First-principles data

compound, case, method, remark, result
"AlN(10-10), with one OH on each top Al and one H on each top N", "etch step *NH + HF(g) → F (on 1 Al) + *NH-H (HF splitting its H-F bond), 0.93 nm² cell", ωB97M-V//r²SCAN+rVV10, "not checked against measurements; the surface is metastable, as it has a lower form", activation energy from the adsorbed state 1.90 eV; apparent activation barrier relative to the separated reactants 1.22 eV; reverse activation energy 0.24 eV
substitutional Pd at the Pt site 4.0 Å below the Si-terminated PtSi(011) surface, cell edges b₀ < a₀ < c₀, rev-vdW-DF2, this method missed its lab check on pure metals, "E_sub (Pd replacing Pt, solid Pd and Pt as references) 0.15 eV"
amorphous Ga-Zn mixed oxide with a molar Ga-to-Zn ratio of 1:2, "O atom (neighbours Ga at 1.89 Å (which has 4 O), Zn at 2.00 Å (4 O), Zn at 2.04 Å (3 O), Zn at 2.11 Å (5 O); 2.8 Å from the defect) at an O vacancy (charge +2; the missing O was bonded to 1 Ga and 3 Zn; nearest metals Zn at 2.1 Å, Zn at 2.3 Å, Zn at 2.5 Å, Ga at 3.1 Å and Zn at 3.3 Å)", HSE06 on r²SCAN geometries, such values missed their lab check; a learned potential made the glass; includes a lasting rearrangement of the glass, ¹⁷O quadrupolar coupling constant C_Q -4.44 MHz; EFG asymmetry parameter η 0.42
amorphous In-Ga-Zn oxide (In:Ga:Zn = 1:3:2), H on metal at an O vacancy holding one H (charge -1; with two electrons trapped on metals), HSE06 on r²SCAN geometries, "such values missed their lab check, which had only other elements; a learned potential made the glass; some sites may ionize in a larger cell; some sites aren't minima in HSE06; some sites include a lasting rearrangement of the glass; most sites are probably less stable than at charge +1", "size of the quadrupole coupling C_Q of ²H, mean over the 3 sites where it's bonded to 1 In and 1 Ga 0.064 MHz; size of the quadrupole coupling C_Q of ²H, mean over the 3 sites where it's bonded to 1 In and 1 Zn 0.050 MHz"